First-principles data

formula; case; theory; remark; PE vs. resting slab + distant projectile [eV]
a-SiO2 with 1.4 free OH/nm²; one impact of a neutral 25 eV O atom, at normal incidence, lateral offsets 0.34 Å from O (0.6 Å down from the top) and 1.46 Å from Si (1.2 Å down from the top), surface at 0 K, at F_max on the projectile; r²SCAN; "not checked against measurements; one trajectory, not a mean; a learned potential made the glass"; 10.71
bare TiN(100) slab; one impact of a neutral 25 eV H atom, incident along the normal, aimed at a point 0.1 Å from the highest Ti atom, on a line that passes 0.10 Å from Ti 0.2 Å below the top and 0.10 Å from N 2.2 Å below the top, slab at 0 K, at the moment of the greatest force on the projectile; r2SCAN+rVV10 on r2SCAN geometries; "not checked against measurements; the pseudopotentials make the closest collision's repulsion too high; one trajectory, not a mean; leaves out the loss to the electrons, which may be larger"; 24.34